r2SCAN+rVV10 predicts that rock-salt magnesium selenide has a volume of 20.2 Å³/atom.
r2SCAN+rVV10 gives RbCu2NbSe2S2 in P-4 a volume of 28.4 Å³/atom.
r2SCAN predicts that trigonal Al3MgLa6AsSe13 in P3, trigonal has a volume of 26.4 Å³/atom.
r2SCAN predicts that monoclinic PtMnCa2Si2O10 in P2/c, monoclinic has a volume of 11.2 Å³/atom.
r2SCAN+rVV10 gives trigonal ZnNi2Sr2Na in P-3m1, trigonal a volume of 29.0 Å³/atom.
r2SCAN gives Ba16O15(O2) in I4/mmm (no spin) a volume of 21.0 Å³/atom.
r2SCAN gives trigonal Sc7Zr11HgB34Bi in P3m1, trigonal a volume of 11.0 Å³/atom.
r2SCAN predicts that cubic NaK3O in Pm-3m, cubic has a volume of 34.2 Å³/atom.
r2SCAN gives Ta3O7Br in Cmcm a volume of 15.9 Å³/atom.
HSEsol predicts that triclinic MoSc22LuSe24S24 in P1, triclinic has a volume of 20.8 Å³/atom.
r2SCAN+rVV10 predicts that Bi7RuO8(NO3)8 in Cm has a volume of 12.8 Å³/atom.
r2SCAN+U+rVV10 gives Sr3CuO2(O2)2 in P21/c a volume of 14.4 Å³/atom.